Calculated properties

Q: What does r²SCAN give for orthorhombic CeBC (P212121)?
A: The magnetic moment per atom is 0.00 Bohr magnetons per atom.

Task: estimate the r2SCAN+U result for LiVMoF6 (P-31c).
Answer: magnetic moment per atom 0.67 Bohr magnetons per atom

Q: What does r2SCAN+U give for InTiMoO6 (P42nm)?
A: The magnetic moment per atom is 0.00 Bohr magnetons per atom.

Task: estimate the r²SCAN result for monoclinic V2MoCr8 (C2/m).
Answer: magnetic moment per atom 0.00 Bohr magnetons per atom

Q: What does r2SCAN+rVV10 give for orthorhombic KCeTeBr2 (Cmcm)?
A: The magnetic moment per atom is 0.00 Bohr magnetons per atom.

Q: What does r²SCAN give for monoclinic CaAu(SeO3)2 (C2/c)?
A: The magnetic moment per atom is 0.00 Bohr magnetons per atom.

Q: What does r²SCAN give for hexagonal MnPdCu6 (P-6m2)?
A: The magnetic moment per atom is 0.54 Bohr magnetons per atom.

Task: estimate the r²SCAN result for cubic NiGaCr4S8 (F-43m).
Answer: magnetic moment per atom 0.00 Bohr magnetons per atom